formula & space group & method & remark & result \\
\hline
Nb$_{2}$Se$_{3}$ & C2/m, No. 12 & DFT-r2SCAN & - & Nb 4d partial density of states at the Fermi level per eV per Nb atom 0.70; Se 4p partial density of states at the Fermi level per eV per Se atom 0.13 \\
Pr2GaSbO7 & Imma & DFT-HSE06 & 4f levels left out & calculated band gap 3.92 eV \\
Tl$_{3}$Y$_{2}$SbSe$_{6}$ & C2/m, No. 12 & r2SCAN+rVV10 & - & number of 6s electrons per thallium atom in filled states 1.9; DOS-weighted average of E − E$_{VBM}$ over occupied Tl 6s states -4.91 eV; number of 6p electrons per thallium atom in filled states 1.0; number of 4d electrons per yttrium atom in filled states 1.8; number of 5s electrons per antimony atom in filled states 1.9; DOS-weighted average of E − E$_{VBM}$ over occupied Sb 5s states -8.42 eV \\
KPSeS$_{2}$ & Immm, No. 71 & r2SCAN+rVV10 shifted to the HSE06 gap & - & calculated E$_{onset}$ − E$_{g}$ 0.23 eV; direct-transition absorption onset at α = 10 × 10⁴ cm⁻¹ 2.95 eV; 589 nm absorption coefficient due to k-conserving transitions 0.00 per μm; ideal PCE at 0.5 μm absorber thickness (direct transitions only) 13.6 % \\